First-principles data

PBEsol gives the point defect Sb$_\text{i}$ in zincblende boron arsenide (in the lowest form on its migration path) (remark: not checked against measurements) a relaxation volume (charge +1, Fermi level at the valence band top) of 38.5 Å³ and a relaxation volume (charge +1, Fermi level at the conduction band bottom) of 37.4 Å³.
r2SCAN predicts that an O atom (bonded to 2 Ga and 1 Zn; 3.64 Å from the defect) at an O vacancy with one H 2.2 Å away (charge -1; as H on metal; the missing O was bonded to 3 Ga; the metals nearest to the vacant site are Ga at 1.6 Å, Ga at 1.6 Å, Ga at 2.5 Å, Ga at 3.2 Å and Ga at 3.3 Å) in non-crystalline In–Ga–Zn oxide with [In]:[Ga]:[Zn] = 1:3:2 (remark: not checked against measurements; a learned potential made the glass; metals trap two of the electrons, and in HSE06 such forms are almost never as stable as charge +1; without the cell's charged background, about 0.2 eV higher per unit of positive charge; with the core hole its sign may differ) has an initial-state O 1s binding-energy shift (relative to its element's mean in the defect-free film) of -0.20 eV and an initial-state O 1s binding-energy shift (relative to the same atom without the defect) of -0.17 eV.
PBE0-D3(BJ)/SMD//B3LYP-D4 gives the aqueous cleavage of the Zr-O bond of Zr(OH)3-OZr(OH)3 (a cluster model of ZrO2) by HF (6 further explicit waters, etchant at 1 mol/L, a path on which the metal first binds the new group) (remark: this method missed its lab check; the change with temperature is unreliable; the vibrations don't confirm a saddle; the metal has fewer neighbors than in many solids, so may react far more easily than its film; the metal may hold too few waters; ωB97M-V's barriers on metals are below measured ones; forms with a further bridge, which can be much lower, were left out) a log10 of the Eyring rate per bond in s⁻¹ (80 °C, 1 mol/L of etchant) of 7.1.
r2SCAN gives a Ga atom (bonded to 4 O; 2.63 Å from the defect) at an O vacancy (charge 0; the missing O was bonded to 2 Ga and 1 Zn; nearest metals Ga at 1.6 Å, Zn at 1.7 Å, Ga at 2.2 Å, Ga at 2.6 Å and In at 3.3 Å) in non-crystalline In–Ga–Zn oxide with [In]:[Ga]:[Zn] = 1:4:1 (remark: not checked against measurements; a learned potential made the glass; with the core hole its sign may differ) an initial-state Ga 1s binding-energy shift (relative to its element's mean in the defect-free film) of 0.21 eV and an initial-state Ga 1s binding-energy shift (relative to the same atom without the defect) of -0.02 eV.